gas-phase ligand exchange PtH2(CH3)Cp + AlH3 → PtH3Cp + AlH2(CH3) by ωB97X-D3(BJ) → R_Pt–C (reacting bond in reactant 1) 2.06 Å, Mayer bond order of the reacting Pt-C bond in the first reactant 0.91, Hirshfeld charge q_Pt in reactant 1 0.34 e, reacting Al-H bond distance in reactant 2 1.59 Å, MBO(Al–H) for the reacting bond in the second reactant 0.95, Hirshfeld charge on Al in the second reactant 0.49 e
gas-phase ligand-exchange reaction PtF6 + Ga(CH3)3 → Pt(CH3)F5 + Ga(CH3)2F by ωB97X-D3(BJ) (remark: a species has a lower, rearranged form; a species is a high-lying triplet, not what would really form) → Pt-C bond length in the first product (bond formed by the reaction) 2.07 Å, Mayer bond order between the newly bonded Pt and C atoms in the first product 0.87, Hirshfeld charge q(Pt) in the first product 0.90 e
gas-phase protolysis Pt(CH3O)(CH3)2Cp + CH3OH → Pt(CH3O)2(CH3)Cp + CH4 by ωB97X-D3(BJ) → R_Pt–C (reacting bond in reactant 1) 2.05 Å, Mayer bond order of the reacting Pt-C bond in the first reactant 0.94, Hirshfeld charge q_Pt in reactant 1 0.54 e, reacting H-O bond distance in reactant 2 0.96 Å, MBO(H–O) for the reacting bond in the second reactant 0.98
transition state of the gas-phase protolysis Pt(CH3)(NH2)2Cp + NH3 → Pt(NH2)3Cp + CH4, singlet PES by ωB97X-D3(BJ) → Pt···C separation in the bond undergoing cleavage 2.30 Å, Mayer bond index of the breaking Pt···C bond 0.49, H···N separation in the bond undergoing cleavage 1.44 Å, Mayer bond index of the breaking H···N bond 0.30, bond-forming Pt···N distance 2.08 Å, Mayer bond order between the bond-forming Pt and N atoms 0.65
reactant complex of the gas-phase insertion Pt(MeCp)(CH3)3 + GeH2 → Pt(GeH2CH3)(MeCp)(CH3)2, spin multiplicity 1 by ωB97X-D3(BJ) → length of the Pt–C bond that is cleaved in the reaction 2.02 Å, Mayer bond order for the platinum–carbon bond that undergoes cleavage in the reaction 1.05, Pt-Ge bond distance (bond that forms during the reaction) 2.46 Å, Mayer bond index of the Pt-Ge bond that the reaction creates 0.70, Ge-C bond distance (bond that forms during the reaction) 3.36 Å, Mayer bond index of the Ge-C bond that the reaction creates 0.00
reactant complex of the gas-phase protolysis Pt(MeCp)(CH3)(OH)2 + H2O → Pt(MeCp)(OH)3 + CH4, spin multiplicity 1 by ωB97X-D3(BJ) → length of the Pt–C bond that is cleaved in the reaction 2.04 Å, Mayer bond order for the platinum–carbon bond that undergoes cleavage in the reaction 0.93, length of the H–O bond that is cleaved in the reaction 0.99 Å, Mayer bond order for the hydrogen–oxygen bond that undergoes cleavage in the reaction 0.96, Pt-O bond distance (bond that forms during the reaction) 3.64 Å, Mayer bond index of the Pt-O bond that the reaction creates 0.03
gas-phase silylation Pt(MeCp)(CH3)3 + SiHCl3 → Pt(SiCl3)(MeCp)(CH3)2 + CH4 by ωB97X-D3(BJ) → R_Pt–C (reacting bond in reactant 1) 2.05 Å, Mayer bond order of the reacting Pt-C bond in the first reactant 0.95, Hirshfeld charge q_Pt in reactant 1 0.49 e, reacting H-Si bond distance in reactant 2 1.47 Å, MBO(H–Si) for the reacting bond in the second reactant 0.94